First-principles data

Calculations on the etch step (*N)2(*NH)Si(OH) + HF(g) + H2O(g) → (*N)(*NH)SiF(OH) + *NH + H2O(g) (HF breaking the Si-N back bond (to *N), with H2O as the proton's relay) on β-Si3N4(0001) with a mixed termination of 6.0 OH nm⁻² and 6.0 NH nm⁻² (simulation box with 1.50 nm² in-plane area) with HSE06-D3(BJ)//r²SCAN+rVV10 with a CCSD(T) cluster correction (remark: not checked against measurements; a better way to the gas may need less; the surface is metastable, as it has a lower form) yield a desorption energy of the gas-phase product of 0.49 eV.